DFT results

We ran r2SCAN+U on MnHfSnO6 (P42nm) (at 600 K) and found that its lattice thermal conductivity within one 100 nm grain (a) is 5.1 W/(m K), its lattice thermal conductivity within one 100 nm grain (b) is 5.1 W/(m K) and its lattice thermal conductivity within one 100 nm grain (c) is 4.1 W/(m K).
We ran r2SCAN on Cu2ZnSiTeS3 (Cm) (at 300 K) and found that its lattice thermal conductivity within one 100 nm grain (a) is 2.6 W/(m K), its lattice thermal conductivity within one 100 nm grain (b) is 2.3 W/(m K) and its lattice thermal conductivity within one 100 nm grain (c) is 2.4 W/(m K).
When SrAl2GeO6 (C2/c) (at 300 K) is calculated with r2SCAN, the lattice thermal conductivity within one 100 nm grain (a) is 2.2 W/(m K), the lattice thermal conductivity within one 100 nm grain (b) is 1.7 W/(m K) and the lattice thermal conductivity within one 100 nm grain (c) is 3.1 W/(m K).
When InAl(BO3)2 (R-3) (at 600 K) is calculated with r2SCAN, the lattice thermal conductivity within one 100 nm grain (a) is 7.2 W/(m K), the lattice thermal conductivity within one 100 nm grain (b) is 7.2 W/(m K) and the lattice thermal conductivity within one 100 nm grain (c) is 4.7 W/(m K).
We ran r2SCAN+U on ZnMnTi2O6 (R3) (at 300 K) and found that its lattice thermal conductivity within one 100 nm grain (a) is 4.2 W/(m K), its lattice thermal conductivity within one 100 nm grain (b) is 4.2 W/(m K) and its lattice thermal conductivity within one 100 nm grain (c) is 3.2 W/(m K).
We ran r2SCAN on YAcO2Se (P4mm) (at 600 K) and found that its lattice thermal conductivity within one 100 nm grain (a) is 5.3 W/(m K), its lattice thermal conductivity within one 100 nm grain (b) is 5.3 W/(m K) and its lattice thermal conductivity within one 100 nm grain (c) is 1.9 W/(m K).
We ran r2SCAN on PdPtS2 (Pmmm) (at 300 K) and found that its lattice thermal conductivity within one 100 nm grain (a) is 20 W/(m K), its lattice thermal conductivity within one 100 nm grain (b) is 26 W/(m K) and its lattice thermal conductivity within one 100 nm grain (c) is 18 W/(m K).
When praseodymium metaborate (C2/c) (at 300 K) is calculated with r2SCAN, the lattice thermal conductivity within one 100 nm grain (a) is 5.9 W/(m K), the lattice thermal conductivity within one 100 nm grain (b) is 2.8 W/(m K) and the lattice thermal conductivity within one 100 nm grain (c) is 3.1 W/(m K).